Computed values

band alignment (HSE06, as a correction to r²SCAN+rVV10) run on sodium titanium phosphide Na₂TiP₂ (space group Ibam, orthorhombic), (010) facet, against: CdTe finished: barrier for electrons from CdTe by HSE06 at the most stable face = 1.32 eV, barrier for holes from CdTe by HSE06 at the most stable face = -2.00 eV, limiting barrier from CdTe by HSE06 = -2.00 eV